First-principles data

Ta(CH3)3Cl2* → Ta(CH3)2Cl2* + CH3* on Al-terminated Al3Ta(110) with 17.2 preadsorbed Al atoms/nm², simulation cell of 1.4 nm² in the surface plane by harmonic transition-state theory on rev-vdW-DF2 (remark: this method missed its lab check on clean surfaces' barriers; may be too fast, as any rise to the separated fragments isn't counted; DFT didn't follow the whole path) => log10 of the forward rate constant in s⁻¹ (200 °C) 5.3, log10 of the forward rate constant in s⁻¹ (300 °C) 6.4, log10 of the forward rate constant in s⁻¹ (400 °C) 7.3, log10 of the reaction probability per collision from the gas (300 °C) -6.8
reaction Ni(CH2CHCH2)2* → Ni(CH2CHCH2)* + CH2CHCH2* on Ni-terminated δ-Ni2Si(100) (axes b < a < c) precovered with 13.4 Si per nm², simulation cell of 1.05 nm² in the surface plane by harmonic transition-state theory on optB88-vdW//rev-vdW-DF2 (remark: the same calculation in rev-vdW-DF2 missed its lab check on clean surfaces' barriers; the surface itself rearranges; may be too fast, as any rise to the separated fragments isn't counted) => log10 of the forward rate constant in s⁻¹ (200 °C) 11.3, log10 of the forward rate constant in s⁻¹ (300 °C) 11.5, log10 of the forward rate constant in s⁻¹ (400 °C) 11.7, log10 of the reaction probability per collision from the gas (300 °C) 0.0
the reaction SiF(CH3)3* → Si(CH3)3* + F* on Pt(111) by harmonic transition-state theory on rev-vdW-DF2 (remark: this method missed its lab check on barriers) => log10 of the forward rate constant in s⁻¹ (200 °C) -2.7, log10 of the forward rate constant in s⁻¹ (300 °C) -0.1, log10 of the forward rate constant in s⁻¹ (400 °C) 1.7, log10 of the backward rate constant in s⁻¹ (300 °C, per site at unit coverages) 9.8, log10 of the reaction probability per collision from the gas (300 °C) -11.5
CH3CH2OH* → CH3CH2O* + H* on Mo(110) precovered with 4.5 N(CH3)2/nm², simulation cell of 1.12 nm² in the surface plane by harmonic transition-state theory on rev-vdW-DF2 (remark: this method missed its lab check on clean surfaces' barriers; the layer rearranges into a higher form than its reference, and a lower one may exist) => log10 of the forward rate constant in s⁻¹ (200 °C) 10.9, log10 of the forward rate constant in s⁻¹ (300 °C) 11.1, log10 of the forward rate constant in s⁻¹ (400 °C) 11.3, log10 of the backward rate constant in s⁻¹ (300 °C, per site at unit coverages) -1.5
HCHO* → CH2* + O* on Ir(111) precovered with 2.9 CH2CHCH2/nm², simulation cell of 1.03 nm² in the surface plane by harmonic transition-state theory on RPBE//rev-vdW-DF2 => log10 of the forward rate constant in s⁻¹ (200 °C) 1.9, log10 of the forward rate constant in s⁻¹ (300 °C) 3.9, log10 of the forward rate constant in s⁻¹ (400 °C) 5.2, log10 of the backward rate constant in s⁻¹ (300 °C, per site at unit coverages) 1.7
reaction Hf(MeCp)(CH3)* → Hf(CH3)* + (MeCp)* on Hf/N-terminated HfN(100) by harmonic transition-state theory on RPBE//rev-vdW-DF2 (remark: DFT didn't follow the whole path) => log10 of the forward rate constant in s⁻¹ (200 °C) -9.3, log10 of the forward rate constant in s⁻¹ (300 °C) -5.5, log10 of the forward rate constant in s⁻¹ (400 °C) -2.8, log10 of the backward rate constant in s⁻¹ (300 °C, per site at unit coverages) 7.7
Ta(HCl)NCl3* decomposition to TaNCl3* and HCl* over the N-terminated (10-11) facet of epsilon-TaN by harmonic transition-state theory on rev-vdW-DF2 (remark: this method missed its lab check on barriers; a reactant or product has no intact minimum) => log10 of the forward rate constant in s⁻¹ (200 °C) 11.6, log10 of the forward rate constant in s⁻¹ (300 °C) 11.9, log10 of the forward rate constant in s⁻¹ (400 °C) 12.2
dissociation of adsorbed CH3F into adsorbed CH3 and F on Co(0001) by harmonic transition-state theory on RPBE//rev-vdW-DF2 (remark: the barrier may be too low, as DFT didn't follow the whole path; the reactant is unbound in this method, so this means little) => log10 of the forward rate constant in s⁻¹ (200 °C) 1.8, log10 of the forward rate constant in s⁻¹ (300 °C) 3.8, log10 of the forward rate constant in s⁻¹ (400 °C) 5.2
elementary step MoF6(ads) + SiI3(ads) → MoF5(ads) + SiFI3(ads) on Mo/Si-terminated tetragonal MoSi2(110) by harmonic transition-state theory on rev-vdW-DF2 (remark: this method missed its lab check on barriers; the path may rise further; only an estimate, as no saddle converged) => log10 of the forward rate constant in s⁻¹ (200 °C, per site at unit coverages) 9.0, log10 of the forward rate constant in s⁻¹ (300 °C, per site at unit coverages) 9.7, log10 of the forward rate constant in s⁻¹ (400 °C, per site at unit coverages) 10.2, log10 of the backward rate constant in s⁻¹ (300 °C, per site at unit coverages) -7.2
the reaction CH3CH2I* → CH3CHI* + H* on Ru(0001) precovered with 1.9 chd per nm², 1.59 nm² cell, chd: 1,3-cyclohexadiene by harmonic transition-state theory on rev-vdW-DF2 (remark: this method missed its lab check on clean surfaces' barriers; only an estimate, as no saddle converged; further bonds break past the saddle) => log10 of the forward rate constant in s⁻¹ (200 °C) -0.8, log10 of the forward rate constant in s⁻¹ (300 °C) 1.6, log10 of the forward rate constant in s⁻¹ (400 °C) 3.3
CoCl2(ads) → CoCl(ads) + Cl(ads) on CoSi2(111) (Si termination, Si precoverage 16.1 nm⁻²), simulation cell of 1.12 nm² in the surface plane by harmonic transition-state theory on rev-vdW-DF2 (remark: this method missed its lab check on clean surfaces' barriers; it may split as it lands) => log10 of the forward rate constant in s⁻¹ (200 °C) 4.6, log10 of the forward rate constant in s⁻¹ (300 °C) 6.0, log10 of the forward rate constant in s⁻¹ (400 °C) 7.0
reaction Rh(EtCp)(cod)* → Rh(cod)* + (EtCp)* on Rh(211) precovered with 7.3 CO per nm², 1.78 nm² cell, cod: 1,5-cyclooctadiene by harmonic transition-state theory on optB88-vdW//rev-vdW-DF2 (remark: the same calculation in rev-vdW-DF2 missed its lab check on clean surfaces' barriers; may be too fast, as any rise to the separated fragments isn't counted) => log10 of the forward rate constant in s⁻¹ (200 °C) 6.0, log10 of the forward rate constant in s⁻¹ (300 °C) 7.2, log10 of the forward rate constant in s⁻¹ (400 °C) 8.1, log10 of the reaction probability per collision from the gas (300 °C, if the layer doesn't block it) 0.0
CCCC(CF)O* → CCCC(C)O* + F* on Al/Cu-terminated θ-CuAl2(101) by harmonic transition-state theory on rev-vdW-DF2 (remark: this method missed its lab check on barriers; the surface itself rearranges; the barrier may be far too high, as the top wasn't joined to the reactant; no saddle, as the path falls straight to the products) => log10 of the forward rate constant in s⁻¹ (200 °C) 6.2, log10 of the forward rate constant in s⁻¹ (300 °C) 7.4, log10 of the forward rate constant in s⁻¹ (400 °C) 8.3
reaction Al(EtCp)(CH3)2* → Al(CH3)2* + (EtCp)* on Al-terminated Ni2Al3(10-11) by harmonic transition-state theory on optB88-vdW//rev-vdW-DF2 (remark: the same calculation in rev-vdW-DF2 missed its lab check on barriers; an adsorbate's ring lies on the surface, and has nearly left its metal) => log10 of the forward rate constant in s⁻¹ (200 °C) 9.4, log10 of the forward rate constant in s⁻¹ (300 °C) 9.8, log10 of the forward rate constant in s⁻¹ (400 °C) 10.1
reaction Ti(N(CH3)2)3(Cp)* → Ti(N(CH3)2)3* + (Cp)* on Si-terminated C49-TiSi2(021) (axes a < c < b) by harmonic transition-state theory on r²SCAN+rVV10//rev-vdW-DF2 (remark: the same calculation in rev-vdW-DF2 missed its lab check on barriers; only an estimate, as no saddle converged) => log10 of the forward rate constant in s⁻¹ (200 °C) 4.6, log10 of the forward rate constant in s⁻¹ (300 °C) 6.1, log10 of the forward rate constant in s⁻¹ (400 °C) 7.1, log10 of the backward rate constant in s⁻¹ (300 °C, per site at unit coverages) -0.6, log10 of the reaction probability per collision from the gas (300 °C) -3.2
surface reaction Si2H6* + I* ⟶ SiH3SiH2* + HI* over Si-terminated Mo3Si(110) with 5.9 nm⁻² of preadsorbed I, simulation cell of 1.35 nm² in the surface plane by harmonic transition-state theory on optB88-vdW//rev-vdW-DF2 (remark: the same calculation in rev-vdW-DF2 missed its lab check on clean surfaces' barriers; it may split as it lands; the barrier may be too high, as the path starts above the reactants' lowest state; the layer rearranges into a higher form than its reference, and a lower one may exist) => log10 of the forward rate constant in s⁻¹ (200 °C, per site at unit coverages) -3.8, log10 of the forward rate constant in s⁻¹ (300 °C, per site at unit coverages) -1.2, log10 of the forward rate constant in s⁻¹ (400 °C, per site at unit coverages) 0.6
reaction RuCp2* → Ru(cyclo[CCHCHCHCH])(Cp)* + H* on Al-terminated RuAl(100) precovered with 16.1 H per nm², simulation cell of 1.61 nm² in the surface plane by harmonic transition-state theory on RPBE//rev-vdW-DF2 (remark: the barrier may be too high, as the path starts above the reactants' lowest state; the barrier may be too low, as DFT didn't follow the whole path; may be too fast, as any rise to the separated fragments isn't counted) => log10 of the forward rate constant in s⁻¹ (200 °C) 2.6, log10 of the forward rate constant in s⁻¹ (300 °C) 4.4, log10 of the forward rate constant in s⁻¹ (400 °C) 5.6
reaction Hf(MeCp)* + H* → Hf* + MeCpH* on Si-terminated HfSi(210) (axes b < c < a), MeCpH: 1-methylcyclopentadiene by harmonic transition-state theory on RPBE//rev-vdW-DF2 (remark: only an estimate, as no saddle converged) => log10 of the forward rate constant in s⁻¹ (200 °C, per site at unit coverages) -15.2, log10 of the forward rate constant in s⁻¹ (300 °C, per site at unit coverages) -10.1, log10 of the forward rate constant in s⁻¹ (400 °C, per site at unit coverages) -6.6, log10 of the backward rate constant in s⁻¹ (300 °C, per site at unit coverages) 12.7
the reaction SiIOC(CH3)(CHC(CH3)(O))* → acac* + SiI* on Ni/Si-terminated NiSi(010) (axes b < a < c), acac: acetylacetonate by harmonic transition-state theory on r²SCAN+rVV10//rev-vdW-DF2 (remark: the same calculation in rev-vdW-DF2 missed its lab check on barriers) => log10 of the forward rate constant in s⁻¹ (200 °C) 12.1, log10 of the forward rate constant in s⁻¹ (300 °C) 12.2, log10 of the forward rate constant in s⁻¹ (400 °C) 12.3, log10 of the backward rate constant in s⁻¹ (300 °C, per site at unit coverages) 8.7
reaction Al(dmap)* → Al* + dmap* on Al/Cu-terminated η2-CuAl(001) (axes b < c < a), dmap: 1-dimethylamino-2-propoxide by harmonic transition-state theory on r²SCAN+rVV10//rev-vdW-DF2 (remark: the same calculation in rev-vdW-DF2 missed its lab check on barriers; DFT didn't follow the whole path) => log10 of the forward rate constant in s⁻¹ (200 °C) -4.1, log10 of the forward rate constant in s⁻¹ (300 °C) -1.1, log10 of the forward rate constant in s⁻¹ (400 °C) 1.0, log10 of the backward rate constant in s⁻¹ (300 °C, per site at unit coverages) 3.6
the reaction CoCp(CO)2* → Co(CO)2* + (Cp)* on Co/Si-terminated CoSi(100) precovered with 1.9 (Cp) per nm², 1.56 nm² cell by harmonic transition-state theory on rev-vdW-DF2 (remark: this method missed its lab check on clean surfaces' barriers; an adsorbed state may be short-lived; the barrier may be far too high, as the path may not begin at the reactant's lowest pose; may be too fast, as any rise to the separated fragments isn't counted) => log10 of the forward rate constant in s⁻¹ (200 °C) 6.9, log10 of the forward rate constant in s⁻¹ (300 °C) 8.2, log10 of the forward rate constant in s⁻¹ (400 °C) 9.0
elementary step SiCl4* → SiCl3* + Cl* on the Si termination of tetragonal WSi2(112) at 6.4 nm⁻² Br precoverage, simulation cell of 1.24 nm² in the surface plane by harmonic transition-state theory on rev-vdW-DF2 (remark: this method missed its lab check on clean surfaces' barriers; the surface itself rearranges; the layer rearranges into a lower form than its reference; the layer has a lower arrangement that the search missed; counts from the reactant's rearranged layer; the top may be too high, as its layer is in a higher form than the reactant's; may be too fast, as any rise to the separated fragments isn't counted) => log10 of the forward rate constant in s⁻¹ (200 °C) -7.3, log10 of the forward rate constant in s⁻¹ (300 °C) -4.0, log10 of the forward rate constant in s⁻¹ (400 °C) -1.6
the reaction Nb(CH3)3Cl2* → Nb(CH3)3Cl* + Cl* on Si-terminated NbSi2(10-12) precovered with 5.2 I per nm², 1.53 nm² cell by harmonic transition-state theory on optB88-vdW//rev-vdW-DF2 (remark: the same calculation in rev-vdW-DF2 missed its lab check on clean surfaces' barriers; the surface itself rearranges; the layer rearranges into a higher form than its reference, and a lower one may exist; may be too fast, as any rise to the separated fragments isn't counted) => log10 of the forward rate constant in s⁻¹ (200 °C) -15.4, log10 of the forward rate constant in s⁻¹ (300 °C) -11.5, log10 of the forward rate constant in s⁻¹ (400 °C) -8.7, log10 of the reaction probability per collision from the gas (300 °C, if the layer doesn't block it) -21.4
reaction NiCp(NO)* → Ni(NO)* + (Cp)* on Al/Ni-terminated NiAl(110) precovered with 4.3 C2H5 per nm², simulation cell of 0.94 nm² in the surface plane by harmonic transition-state theory on r²SCAN+rVV10//rev-vdW-DF2 (remark: the same calculation in rev-vdW-DF2 missed its lab check on clean surfaces' barriers; the layer rearranges into a higher form than its reference, and a lower one may exist; a lower path may have been missed; only an estimate, as no saddle converged; may be too fast, as any rise to the separated fragments isn't counted) => log10 of the forward rate constant in s⁻¹ (200 °C) -12.4, log10 of the forward rate constant in s⁻¹ (300 °C) -7.7, log10 of the forward rate constant in s⁻¹ (400 °C) -4.5, log10 of the reaction probability per collision from the gas (300 °C, if the layer doesn't block it) -4.6
the reaction SiCl4* → SiCl3* + Cl* on Si-terminated PtSi(011) (axes b < a < c) precovered with 5.7 Cl per nm², 1.58 nm² cell by harmonic transition-state theory on rev-vdW-DF2 (remark: this method missed its lab check on clean surfaces' barriers; the surface itself rearranges; the barrier may be too high, as the path starts above the reactants' lowest state; the saddle has no imaginary mode on a rigid slab; the layer rearranges into a higher form than its reference, and a lower one may exist; may be too fast, as any rise to the separated fragments isn't counted) => log10 of the forward rate constant in s⁻¹ (200 °C) -10.4, log10 of the forward rate constant in s⁻¹ (300 °C) -6.5, log10 of the forward rate constant in s⁻¹ (400 °C) -3.8
reaction Zr(N(CH3)2)3(Cp)* → Zr(CH3NCH2)(N(CH3)2)2(Cp)* + H* on Al-terminated D023-ZrAl3(110) by harmonic transition-state theory on r²SCAN+rVV10//rev-vdW-DF2 (remark: the same calculation in rev-vdW-DF2 missed its lab check on barriers) => log10 of the forward rate constant in s⁻¹ (200 °C) 4.9, log10 of the forward rate constant in s⁻¹ (300 °C) 6.1, log10 of the forward rate constant in s⁻¹ (400 °C) 6.9, log10 of the backward rate constant in s⁻¹ (300 °C, per site at unit coverages) 0.9, log10 of the reaction probability per collision from the gas (300 °C) -0.3
dissociation of adsorbed Ir(PF3) into adsorbed Ir and adsorbed PF3 on Si-terminated IrSi(011) (axes b < a < c) precovered with 16.5 Si atoms/nm², simulation cell of 1.57 nm² in the surface plane by harmonic transition-state theory on optB88-vdW//rev-vdW-DF2 (remark: the same calculation in rev-vdW-DF2 missed its lab check on clean surfaces' barriers; the surface itself rearranges; the layer rearranges into a higher form than its reference, and a lower one may exist; only an estimate, as no saddle converged) => log10 of the forward rate constant in s⁻¹ (200 °C) 0.2, log10 of the forward rate constant in s⁻¹ (300 °C) 2.6, log10 of the forward rate constant in s⁻¹ (400 °C) 4.3